First-principles data

FePt2Ni, thin (100)-oriented layer, about 9 Å thick
functional: DFT-PBEsol
a-axis length: 3.724 angstrom
cell length b: 7.618 angstrom
mean distance to the closest neighbouring atom: 2.565 angstrom
thickness t measured between outermost atomic centres: 7.434 angstrom

cubic ScWCr4 (space group F-43m)
functional: AM05
density of electronic states g(E) within roughly 0.4 eV on either side of the Fermi level: 0.769 states/eV per atom

orthorhombic CaLa5Au6(100) surface (space group Immm), 7.9 Å film
functional: DFT (r2SCAN)
work function: 2.83 eV

triclinic LaGaAl2O6 (space group P-1)
functional: MACE-MPA-0+D3(BJ) (machine-learned potential)
Hill-averaged shear modulus GH: 61.63 GPa
VRH Young's modulus: 159.4 GPa
frequency of the highest optical mode at Γ in the computed cell: 805.1 cm⁻¹
ν_VRH: 0.293
longitudinal sound speed in the polycrystalline material: 6.627 km/s
polycrystalline transverse sound velocity: 3.586 km/s